{"compound": "Pt2Ni2Rh3", "space_group": "Cmcm", "method": "LDA", "remark": "doubtful: it includes the strain energy of another functional's geometry", "energy of mixing ΔE_mix (reference states: Rh3Ni4 and Rh3Pt4, both in space group I4/mmm) [meV atom⁻¹]": -30.36}